Compound & Symmetry & System & Method & Remark & Result \\
\hline
ordered Mg$_{0.375}$Zn$_{0.625}$O & #6 & under uniaxial strain of -2% in the [001] direction & DFT-LDA & - & atomic volume 11 Å³ per atom \\
Pt$_{3}$CoGe$_{4}$ & #6 & - & SevenNet-l3i5 (machine-learned potential) & - & formation energy per atom -0.4 eV per atom \\
ordered In$_{0.875}$Ga$_{0.125}$ & #65 & under uniaxial strain of +0.75% in the [100] direction & PET-OMat-S (machine-learned potential) & - & atomic volume 26 Å³ per atom \\
Mg3In2O5F2 & I4/mmm & - & r²SCAN & - & atomic volume 13 Å³ per atom \\
Co$_{4}$CaO$_{8}$ & #166 & under uniaxial strain of +1% in the [0001] direction & GGA-PBEsol & doubtful: the average over energy may be far from the value at the Fermi level itself, and can even change the other way & spin polarization near E$_{F}$ -62.25 % \\
Hf$_{2}$Ba$_{2}$N$_{3}$F$_{3}$ & #115 & - & GGA-PBEsol & - & atomic volume 15 Å³ per atom \\
NiBaS$_{2}$ & #129 & - & GGA-PBE & - & D(E) averaged from about 0.2 eV below to about 0.2 eV above E$_{F}$ 0.491 states/eV per atom \\
GeZnO2 & P3m1 & - & GGA-PBE & doubtful & calculated E$_{g}$ (direct) 0.435 eV \\
Al$_{6}$Se$_{5}$S & - & nanosheet & DFT-LDA & doubtful & hole effective mass (harmonic mean over directions) 2.535 m_0 \\
W3ZrGeSi7 & I4mm & - & GGA-PBE & - & atomic volume 15 Å³ per atom \\
GaAlNi$_{8}$La$_{2}$ & #187 & - & GGA-PBEsol & - & unit-cell edge length a 5.113 Å; c-axis length 7.654 Å; density 8.089 g cm⁻³; average nearest-neighbor distance 2.498 Å; minimum first-shell coordination distance d$_{min}$ of Ga 2.433 Å; first-shell Ga bond distance (max.) 2.433 Å \\
WCoSi & Amm2 & +1.6% uniaxial strain along [010] & rSCAN & - & D(E) averaged from about 0.4 eV below to about 0.4 eV above E$_{F}$ 0.561 states/eV per atom \\